Task: estimate the PBEsol ΔSCF on r²SCAN+rVV10 geometries result for a Ru atom (in C10H9Ru; bonded to 8 C, and to 2 Al and 2 Ru of the surface) of reacted RuCp2 (split into C10H9Ru (on Al and Ru) and H (on Ru)) on pristine RuAl(110) (adsorbate coverage of 1.00 per nm²) (remark: its lab check passed, but had no case like this; other products may be lower; less sure for a transition metal in a compound).
Answer: ΔEB(Ru 3d5/2) relative to the substrate line 1.32 eV